- HN(CH₃)₂ on the Al/Cu-terminated η2-CuAl(001) surface, with a the longest and b the shortest cell axis: rev-vdW-DF2 (remark: this method missed its lab check on binding energies) harmonic Gibbs free energy of adsorption at 10 Pa and 200 °C -0.09 eV, harmonic Gibbs free energy of adsorption at 10 Pa and 300 °C 0.16 eV, harmonic Gibbs free energy of adsorption at 10 Pa and 400 °C 0.41 eV
- MoBr₃ on Si-terminated hexagonal MoSi₂(101̄1): rev-vdW-DF2 (remark: this method missed its lab check on binding energies; the surface itself rearranges; some starts fell apart, so it may be short-lived) harmonic Gibbs free energy of adsorption at 10 Pa and 200 °C -2.57 eV, harmonic Gibbs free energy of adsorption at 10 Pa and 300 °C -2.26 eV, harmonic Gibbs free energy of adsorption at 10 Pa and 400 °C -1.97 eV
- adsorbed AlH(CH₃)₂ on Al-terminated Ni₂Al₃(101̄1): r2SCAN+rVV10//rev-vdW-DF2 (remark: the same calculation in rev-vdW-DF2 missed its lab check on binding energies) harmonic Gibbs free energy of adsorption at 10 Pa and 200 °C -0.65 eV, harmonic Gibbs free energy of adsorption at 10 Pa and 300 °C -0.39 eV, harmonic Gibbs free energy of adsorption at 10 Pa and 400 °C -0.13 eV
- cyclo[CH₂CHCHCH₂CHCHCHCH] adsorbate on the Al/Cu-terminated (101) surface of the θ phase of CuAl₂: optB88-vdW//rev-vdW-DF2 (remark: the same calculation in rev-vdW-DF2 missed its lab check on binding energies; the surface itself rearranges) harmonic Gibbs free energy of adsorption at 10 Pa and 200 °C 0.37 eV, harmonic Gibbs free energy of adsorption at 10 Pa and 300 °C 0.66 eV, harmonic Gibbs free energy of adsorption at 10 Pa and 400 °C 0.96 eV